LiScBi$_{2}$O$_{7}$ in C2 by DFT (LDA) (remark: doubtful) -> hole mass (harmonic mean over directions) 2.029 m_e
Sc2GaAl3N6 in Cm, -1% uniaxial strain along [001] by DFT (LDA) (remark: doubtful) -> hole mass (harmonic mean over directions) 2.626 m_e
Ta$_{2}$O$_{5}$ (ditantalum pentoxide) in Pmmn, (100) biaxial strain, ε = +1.5% by PW91 -> hole mass (harmonic mean over directions) 2.370 m_e
half-Heusler TaFeSb in F-43m, +1% biaxial strain in the (001) plane by DFT (LDA) -> hole mass (harmonic mean over directions) 0.976 m_e
MgTa$_{2}$O$_{6}$ (magnesium ditantalate) in P4$_{2}$/mnm, +1.6% [001] uniaxial strain by DFT-PBE (remark: doubtful) -> hole mass (harmonic mean over directions) 1.822 m_e
2H-MoTe2 in P63/mmc, +3.6% uniaxial strain along [1-100], other dimensions held by vdW-DF-cx -> hole mass (harmonic mean over directions) 1.176 m_e, energy relative to the unstrained cell 13.10 meV/atom, uniaxial stress, positive in tension 4.403 GPa
CrI$_{2}$ (chromous iodide) in P2$_{1}$, (010) biaxial strain, ε = +3% by PBE+D3(BJ) (remark: doubtful: the gap is so narrow that the bands may be inverted) -> hole mass (harmonic mean over directions) 1.960 m_e
GeSi$_{7}$ in R3m, -1.5% [0001] uniaxial strain by GFN1-xTB (tight binding) (remark: doubtful: the gap is so narrow that the bands may be inverted) -> hole mass (harmonic mean over directions) 0.300 m_e